First-principles data

Within DFT-PBEsol, the band of the Ge-H stretch of GeH bonded to three Si (one mode per cell) at the reacting site after the step H2O(g) → OH* + H* (at the two atoms of one dimer (bare Si and bare Ge)) on otherwise H-covered Si(001)-2×1 (2.4 nm² cell) (remark: not checked against measurements; the product may have lower forms; rough, from few k-points) is found to have an absolute IR intensity A per cell (E ∥ surface, both directions summed) of 39 km/mol.
Within DFT-HSE06, Rhᵢ in GaN (gallium nitride) (charge 0, spin 1/2, about C1 symmetry, nucleus: Ga with 3 N at 1.87 to 2.23 Å and 1 Rh at 2.21 Å, 2.21 Å from the atom with the most spin) is found to have a ⁶⁹Ga nuclear quadrupole coupling eQV_zz/h of 77.7 MHz, an asymmetry of the EFG tensor of 0.13, a Voronoi spin population of the atom of 0.004 electrons, a PAW-sphere s spin population of the atom of 0.003 electrons and a d-projected spin magnetization within the atom's PAW sphere of 0.001 electrons.
Within DFT-PBEsol, a lone Sb ad-atom on W(110) (remark: not checked against measurements) is found to have an Eb of the adatom relative to the free atom (negative = bound) of -5.155 eV.
gaseous BMe2(OPh) (name: dimethyl(phenoxy)borane) was studied in binary-encounter-Bethe (BEB) theory on Hartree-Fock orbitals with an ωB97M-V threshold (remark: not checked against measurements), where its total EI cross section (10 eV) equals 0.326 Å², its total EI cross section (12 eV) equals 1.03 Å², its total EI cross section (15 eV) equals 2.60 Å², its total EI cross section (20 eV) equals 6.83 Å², its total EI cross section (30 eV) equals 13.5 Å² and its total EI cross section (50 eV) equals 19.3 Å².
The band of the rock of CH3 bonded to Si (the highest in wavenumber of 3 such; 3 modes per cell) at the reacting site before the step Cl* + SiMe3* → SiMe3Cl (earlier: SiMe3Cl dissociates at its bond to Cl) on bare (111)-oriented Ir (1.0 nm² per periodic cell) was studied in r²SCAN+rVV10 (remark: such values missed their lab check in r2SCAN+rVV10), where its min. harmonic freq. in the band equals 818 1/cm and its ω_harm (highest mode of the band) equals 832 1/cm.
The ligand transfer Cl* + Hacac → acac* + HCl, which hands acac to a top Zn atom (originally bonded to 4 Cl) on δ-phase ZnCl₂(100) (1.82 nm² slab cell) was studied in transition-state theory on rev-vdW-DF2//r²SCAN+rVV10 (remark: r2SCAN+rVV10 missed its lab check on barriers; a lower path may exist; the products lie above the transition state), where its common logarithm of the elementary-step rate constant in s⁻¹ at 150 °C, referenced to the adsorbed state equals -2.5, its common logarithm of the elementary-step rate constant in s⁻¹ at 250 °C, referenced to the adsorbed state equals 0.5 and its common logarithm of the elementary-step rate constant in s⁻¹ at 350 °C, referenced to the adsorbed state equals 2.6.
Within r²SCAN+rVV10, Ge-doped rocksalt ZnO with Ge on 2.08% of cation sites and charge-compensating cation vacancies on 2.08% (fully relaxed, single Zn₄₆GeO₄₈ SQS) (remark: this method missed its lab check) is found to have a ΔE vs. wurtzite (B4) of 112.4 meV per formula unit.
Within HSE06-D3(BJ)//r²SCAN+rVV10 with a ωB97M-V cluster correction, the etch step (*N)2SiCl2 + HF(g) → (*N)SiCl2F + *NH (HF breaking the Si-N back bond; once the site has reacted with 1 HCl; the site also has a dative bond to *NH2) on Cl/NH-terminated β-Si₃N₄(0001) (6.0 Cl/nm², 6.0 NH/nm²) (A_cell = 1.50 nm²) (remark: not checked against measurements; includes the relief of any strain from the step before; other bonds change too) is found to have a relative energy of the product (separated reactants = 0) of -1.82 eV.
Va_Ga-B_Ga in GaAs (gallium arsenide) (charge -2, spin 1/2, about Cs symmetry, nucleus: Ga with 4 As at 2.44 to 2.50 Å, 2.5 Å from the atom with the most spin, mean of 2 alike) was studied in DD-PBE0 on HSE06 geometries (remark: the isotropic part lacks core polarization), where its ⁶⁹Ga isotropic hyperfine coupling equals -32.2 MHz and its Ga-69 dipolar hyperfine constant A_dip (A∥ = A_iso + 2A_dip) equals 3.53 MHz.
Within RPBE//r²SCAN+rVV10, the reaction O-AlMeCl* + O → O-AlCl(CH2)* + OH (hydrogen abstraction by a radical; following O-H* + AlMe2Cl → O-AlMeCl* + CH4; the grafted Al is bonded to one O and two OH of the surface) on hydroxylated α-Al2O3(0001), with 15.3 bridging OH per nm² (1.37 nm² cell) (remark: not checked against measurements) is found to have an Ea (from the adsorbed state) of 0.18 eV, a ΔE‡ relative to separated reactants of -0.16 eV, an activation barrier for the reverse reaction, starting from the adsorbed products of 0.55 eV and a largest energy rise from any state to any later state along the reaction coordinate, including product desorption of 0.39 eV.
the reaction Zr(CH3)2(Cp)* → Zr(CH3)2* + (Cp)* on Si-terminated ZrSi2(021) (axes c < a < b) was studied in optB88-vdW//rev-vdW-DF2 (remark: the same calculation in rev-vdW-DF2 missed its lab check; only an estimate, as no saddle converged), where its barrier height from the adsorbed reactant to the transition state equals 1.95 eV.
Within optB88-vdW//rev-vdW-DF2, the elementary step SiH₂I₂* → H* + SiHI₂* on an Si-terminated MnP-type RhSi(011) slab (lattice setting b < a < c) carrying 12.6 preadsorbed Si per nm² (slab cell with a surface area of 1.58 nm²) (remark: not checked against measurements; the search may have missed a lower arrangement of the layer) is found to have a reaction energy E_rxn, non-interacting separate adsorbates of -0.79 eV.
Within RPBE on rescaled r²SCAN geometries, the V_Al–C complex in Mo₃Al (Pm-3n, no. 223) (C with 6 Mo neighbors, incl. vacancy formation, μ_C from diamond, μ_Al from pure Al) (remark: not checked against measurements) is found to have a dissolution energy neglecting zero-point vibrations of 4.14 eV.
Within r²SCAN+rVV10, a substrate-free Hf₀.₅Zr₀.₅O₂ film 3 cation layers thick, cut parallel to the (011) plane of the antipolar Pbca crystal (orientation given in the axes of a 10.0 × 5.2 × 5.1 Å cell, Hf planes alternating with Zr planes, both faces clean) (remark: not checked against measurements; the film left that phase as it relaxed, and what it became depends on the search) is found to have an excess stress per surface in the direction of the 7.29 Å cell edge (positive values tensile) of 0.45 N/m and a magnitude of the shear component of the excess stress per face along the 7.29 Å axis of 0.01 N/m.
the WOF₃–F bond-breaking step WOF₄* → WOF₃* + F* on Si-terminated t-WSi₂(112) with 4.8 CH₃ nm⁻² preadsorbed (slab cell with a surface area of 1.24 nm²) was studied in optB88-vdW//rev-vdW-DF2 (remark: the same calculation in rev-vdW-DF2 missed its lab check on clean surfaces' barriers; the layer rearranges into a higher form than its reference, and a lower one may exist), where its barrier height from the adsorbed reactant to the transition state equals 1.14 eV and its apparent activation barrier, referenced to the gas-phase reactant equals 0.64 eV.
The reaction SiH4(g) → SiH3* + H* (dissociative adsorption; SiH3 goes to the Al atom and H to the N atom) at two top atoms that face each other across a trough (bare Al and bare N) on clean AlN(10-10) surface (in-plane supercell area 1.23 nm²) was studied in RPBE//r²SCAN+rVV10 (remark: not checked against measurements), where its precursor-state adsorption energy before reaction (negative = bound) equals -0.03 eV and its product energy referenced to the separated reactants equals -1.03 eV.
Within DFT-HSE06, Cd_Si in α-quartz silica (P3₂21, no. 154) (charge -1, spin 1/2, about C1 symmetry, nucleus: Si with 4 O at 1.60 to 1.66 Å, 1.66 Å from the atom with the most spin) is found to have a Voronoi spin population of the atom of -0.004 electrons, a PAW-sphere s spin population of the atom of -0.004 electrons, a p-orbital spin population in the atom's PAW sphere of -0.009 electrons and a d-projected spin magnetization within the atom's PAW sphere of 0.003 electrons.
Within HISS + transition-state theory with a kT/h prefactor, an As dangling bond (backed by two Ga and one In) near the interface of Al2O3 on In0.5Ga0.5As(110) (1.1 Å into the In0.5Ga0.5As from interface 2, the lower (110) face of In0.5Ga0.5As against Al2O3, total charge -1, reaction: As-H + H in a bond of the channel → bare As + H2) (remark: one path at one site in one model; the bonds that change differ from those named; the products have a lower arrangement; not checked against measurements) is found to have a log10(k_rev/s⁻¹) with zero-point energy correction at 125 °C of -7.5 and a log10(k_rev/s⁻¹) with zero-point energy correction at 400 °C of 1.1.
Within r²SCAN+rVV10, a free-standing (011) slab of polar orthorhombic (Pca21) ZrO₂ with 8 cation layers (c as the polar axis, uptake of 1 HCl per surface in a 38 Å² cell) (remark: not checked against measurements; the bare film is only metastable; it may have no barrier to the lower form; sensitive to the arrangement of H; only metastable) is found to have a change in ionization potential relative to the bare film (from the bulk VBM, averaged over both surfaces) of 2.08 eV.
Within LAK ΔSCF on r²SCAN geometries, an N atom (bonded to 6 Ti at 2.13 to 2.14 Å; 3.0 Å from the defect's centre; 3.5 Å into the electrode from the electrode's outer plane that the polarization points away from) at an N vacancy (1.1 Å into the electrode from the electrode's outer plane that the polarization points towards) in a stack of TiN(111)/o-Hf₀.₅Zr₀.₅O₂/TiN(111) capacitor with 5.6 excess O atoms/nm² (remark: atoms' shifts narrowly missed their lab check; one small model of the interface; the oxide has a head-to-head domain wall) is found to have a defect-induced shift in the N 1s binding energy of the same atom of 0.08 eV.
Within DFT-r2SCAN, Va_Ni-Oᵢ in Ni₂Si (dinickel silicide) (Pnma, no. 62) (vacant Ni 4c position whose closest neighbor is Si, 2.32 Å away) (remark: not checked against measurements) is found to have a relative formation energy of O (most stable site = 0) under extreme Ni-rich conditions, at which a native defect forms at no energy cost of 0.40 eV, a relative formation energy of O (most stable site = 0) under extreme Si-rich conditions, at which a native defect forms at no energy cost of 0.00 eV and a defect formation energy relative to the lowest-energy O site, with chemical potentials halfway between their extremes of 0.00 eV.
A C atom (bonded to 3 H and C; one of 6 alike) of intact adsorbed W(NtBu)2(NMe2)2 on clean (010) face of orthorhombic NiSi (Pnma, shortest axis b) (coverage 0.44 × 10¹⁴ cm⁻²) was studied in r²SCAN ΔSCF on r²SCAN+rVV10 geometries (remark: not checked against measurements; the thin slab distorts; the surface is metastable, as it has a lower form; partly dissociated, with a bond stretched by over 18%; a charge-transfer final state, so the main line may lie higher), where its core-level C 1s binding-energy shift (relative to C bonded to 3 H and C in gaseous W(NtBu)2(NMe2)2, after adding the adsorbate-free surface's work function) equals 0.00 eV and its final-state (screening) part of the C 1s shift (relative to C bonded to 3 H and C in gaseous W(NtBu)2(NMe2)2, after adding the adsorbate-free surface's work function) equals -1.35 eV.
The reaction Ge-O + HBr → Ge-Br + H-O of one molecule with one Ge-O bond in non-crystalline GeO₂ (at the bond giving the lowest saddle point located) was studied in r²SCAN on r²SCAN+rVV10 geometries (remark: barely checked against measurements; a learned potential made the glass; probably about 0.2 eV too low, to judge by coupled cluster on molecules; the attacked bond doesn't fully break; a higher saddle may lie on the way), where its Ea (from the molecule's lowest state next to the bond) equals 0.15 eV.
Within DFT-r2SCAN, Ru interstitial in a-TiSi₂O₆ (in the +1 charge state, mean over the most stable site of each cell) (remark: this method missed its lab check; a learned potential made the glass; charge or spin leaves the guest in some cells) is found to have a nearest-neighbor distance of Ru of 2.08 Å.
the gas-phase exchange reaction between SiH[N(CH₃)₂]3 and GeH₄ to form SiH₂[N(CH₃)₂]2 + GeH₃N(CH₃)₂ was studied in ωB97M-V//ωB97X-D3(BJ) (remark: not checked against measurements), where its enthalpy of reaction at 298 K equals 76.2 kJ mol⁻¹, its Gibbs free energy of the products relative to the reactants at 100 °C and 1 bar equals 60.6 kJ mol⁻¹, its Gibbs free energy of the products relative to the reactants at 200 °C and 1 bar equals 56.1 kJ mol⁻¹, its Gibbs free energy of the products relative to the reactants at 300 °C and 1 bar equals 51.5 kJ mol⁻¹ and its Gibbs free energy of the products relative to the reactants at 400 °C and 1 bar equals 46.8 kJ mol⁻¹.
the splitting of adsorbed Al(CH₃CH(CH₂)CH₃)F₂ into surface-bound Al(CH₃CH(CH₂)CH₃)F and one fluorine adatom on the Al/Ru-terminated (110) face of RuAl was studied in rev-vdW-DF2 (remark: this method missed its lab check; the top lies below the separated reactants or products), where its barrier height from the adsorbed reactant to the transition state equals 0.42 eV and its apparent activation barrier, referenced to the gas-phase reactant equals -1.48 eV.
N_Ge-Ga_Ge in Ge (germanium) (global-minimum configuration found for each charge state) was studied in DFT-r2SCAN, where its transition level ε(-/0) measured from the VBM equals 0.26 eV, its dε(0/-1)/dP, referenced to the VBM equals 24 meV/GPa and its shift per unit pressure of the (0/-1) trap depth measured from the conduction band edge, EC − ET equals 22 meV/GPa.
an Al vacancy near the interface of pseudomorphic Al₀.₅Ga₀.₅N on GaN(0001) (interface 1 (Ga-polar (0001) GaN vs Al₀.₅Ga₀.₅N), 4.1 Å into Al₀.₅Ga₀.₅N, 4 N nearest neighbours) was studied in TASK (remark: one site in one model; a metastable level in HSE06; a broken-symmetry spin state; the same calculation in HSE06 missed its lab check), where its Et − Ev (+1/0), GaN equals 0.05 eV.
Within PBE0-D3(BJ)/SMD//B3LYP-D4, the aqueous cleavage of the B-O bond of B(OH)F-OSi(OH)₃ (a cluster model of borosilicate glass) by OH⁻ with N(CH₃)₄⁺ (associative mechanism, 3 additional explicit waters, preformed etchant complex at 1 mol/L) (remark: this method missed its lab check) is found to have a ΔG‡ at 25 °C (maximum rise in G from the reactants or any prior minimum) of 59.6 kJ mol⁻¹ and a lg(k/s⁻¹) per bond from Eyring theory at 25 °C and c(preassociated etchant) = 1 mol/L of 2.4.
Within DFT-r2SCAN, F on S's site next to O on S's site in 2H-MoS2 (P63/mmc) (2H polytype, at the measured lattice, charge +1, C3v symmetry, local vibrational mode: the 3rd highest of 3, mostly of atoms other than the defect's O and F, in a phonon gap) is found to have a fraction of the mode's kinetic energy on a Mo atom 2.04 Å from the defect's O atom (largest fraction among 3 such atoms) of 0.21, a squared amplitude of the normalized mass-weighted eigenvector on a Mo atom 2.04 Å from the defect O, 2nd largest of 3 such values of 0.20, a 3rd highest kinetic energy distribution (KED) fraction among the 3 molybdenum atoms 2.04 Å from the defect's oxygen of 0.17 and a proportion of the vibrational mode's kinetic energy localised on the oxygen of the defect of 0.02.
Within HSE06 on r²SCAN geometries, a Ga atom (bonded to 4 O; 3.90 Å from the defect) at an O vacancy holding one H (charge +1; as H on metal; the missing O was bonded to 1 In, 1 Ga and 1 Zn; nearest metals In at 1.7 Å, Zn at 2.1 Å, Ga at 2.4 Å, In at 3.2 Å and In at 3.4 Å) in a-InGaZnO (In:Ga:Zn = 2:3:1) (remark: such values missed their lab check; a learned potential made the glass; includes a lasting rearrangement of the glass) is found to have a ⁷¹Ga quadrupolar coupling constant C_Q of 20.8 MHz.
Within harmonic transition-state theory on RPBE//rev-vdW-DF2, the reaction RuCp2* → Ru(Cp)* + (Cp)* on Ru(10-15) precovered with 8.9 O per nm² (slab cell with a surface area of 1.69 nm²) (remark: the layer rearranges into a higher form than its reference, and a lower one may exist; an adsorbate's ring lies on the surface, and has nearly left its metal; the layer has a lower arrangement that the search missed; the search may have missed a lower arrangement of the layer; may be too fast, as any rise to the separated fragments isn't counted; the reactant is unbound in this method, so this means little) is found to have a base-10 logarithm of the forward reaction rate constant in s⁻¹ at 200 °C of 9.6, a base-10 logarithm of the forward reaction rate constant in s⁻¹ at 300 °C of 10.4 and a base-10 logarithm of the forward reaction rate constant in s⁻¹ at 400 °C of 10.9.